Calculated properties

When the (001) surface of YAgTe2 in P-421m is calculated with DFT-r2SCAN, the ionization potential is 5.30 eV. We ran r²SCAN+rVV10 on the (0 1 0) K₃GeTe₃ surface in C2/c and found that its ionization potential is 3.56 eV. We ran DFT-r2SCAN on the (1 1 0) ZrMg₂O₄ surface in Imma and found that its ionization potential is 5.80 eV. We ran DFT-r2SCAN on the (101) surface of Lu12TaSb3O28 in C2/m and found that its ionization potential is 6.14 eV. We ran r²SCAN+rVV10 on the (11-1) surface of Ge5SeS4 in C2/m and found that its ionization potential is 4.63 eV. When the (101) surface of alpha-TeO2 in P41212 is calculated with r²SCAN+U+rVV10, the ionization potential is 6.38 eV. We ran r²SCAN+rVV10 on the (0 1 0) BeGeAsP surface in Cc and found that its ionization potential is 5.41 eV. We ran DFT-r2SCAN on the (0 1 0) Ag₃SbS₄ surface in Pmn2₁ and found that its ionization potential is 5.78 eV. When the (001) surface of CsDySiS4 in P212121 is calculated with DFT-r2SCAN (remark: 4f levels left out), the ionization potential is 3.93 eV. We ran r²SCAN+rVV10 on the (101̄0) AgC₂N₃ surface in P3₁21 and found that its ionization potential is 6.45 eV. We ran DFT-r2SCAN on the (112̄0) IrSr₄O₆ surface in R3̄c and found that its ionization potential is 2.41 eV. When the (101̄1) Zn₂BaAs₂ surface in P3̄m1 is calculated with DFT-r2SCAN, the ionization potential is 3.57 eV. We ran DFT-r2SCAN on the (001) surface of NaGdMgWO6 in P21 and found that its ionization potential is 5.43 eV. When the (1 0 0) perovskite GaYO₃ surface is calculated with r²SCAN+rVV10, the ionization potential is 6.53 eV. When the (112̄0) h-MnTbO₃ surface is calculated with DFT-r2SCAN (remark: 4f levels left out), the ionization potential is 4.95 eV. When the (001) surface of Sr3Zr2O7 in I4/mmm is calculated with DFT-r2SCAN, the ionization potential is 4.53 eV. When the (011̄2) IrCaF₆ surface in R3̄ is calculated with DFT-r2SCAN, the ionization potential is 6.95 eV. We ran DFT-r2SCAN on the (1 1 0) InEr₃S₆ surface in Cmc2₁ (remark: 4f levels left out) and found that its ionization potential is 6.07 eV. When the (0001) ilmenite-type NbLiO₃ surface in R3̄ is calculated with DFT-r2SCAN, the ionization potential is 7.01 eV. We ran r²SCAN+rVV10 on the (2 0 1) BaZrAs₂O₈ surface in C2/m and found that its ionization potential is 6.82 eV. When the (001) surface of Ruddlesden-Popper Ba2SnO4 in I4/mmm is calculated with r²SCAN+rVV10, the ionization potential is 3.89 eV. When the (101̄0) SnCuLa₃S₇ surface in P6₃ is calculated with DFT-r2SCAN, the ionization potential is 5.71 eV. We ran DFT-r2SCAN on the (1 1 1̄) SnTiO₄ surface in P2/c and found that its ionization potential is 7.51 eV. When the (0 1 0) V₂HgO₆ surface in Pbcn is calculated with DFT-r2SCAN, the ionization potential is 8.10 eV. When the (1 3 0) Lu₂SrO₄ surface in Cmcm is calculated with DFT-r2SCAN, the ionization potential is 4.20 eV. When the (1 1 1) SnSr₂O₄ surface in Pbam is calculated with DFT-r2SCAN, the ionization potential is 4.14 eV. We ran DFT-r2SCAN on the (0 1 0) GaCuTeSe surface in Cc and found that its ionization potential is 5.07 eV. We ran DFT-r2SCAN on the (101) surface of Al2Sn(BO3)2F2 in I41/amd and found that its ionization potential is 6.89 eV. When the (1 0 0) GeVTe₆ surface in C2/m is calculated with r²SCAN+rVV10, the ionization potential is 4.77 eV. When the (0 0 1) ScSbS₃ surface in Pnma is calculated with DFT-r2SCAN, the ionization potential is 6.04 eV. When the (1 0 2) Ga₄GeSb₂Se surface in I4̄2m is calculated with r²SCAN+rVV10, the ionization potential is 4.92 eV. We ran DFT-r2SCAN on the (0001) glaserite-type V₂YRb₃O₈ surface and found that its ionization potential is 5.97 eV.